| compound | symmetry | system | functional | remark | shortest distance from Ar to the nearest Ar [Å] | shortest distance from Ar to the nearest Cu [Å] | shortest distance from Cu to the nearest Cu [Å] |
|---|---|---|---|---|---|---|---|
| Cu | Fm-3m | randomly placed Ar atoms on Cu sites, 5.8 per 100 lattice sites | PBEsol | the lattice partly rebuilt itself on relaxing; a cell changed shape, which a film might not allow | 2.70 | 2.39 | 2.28 |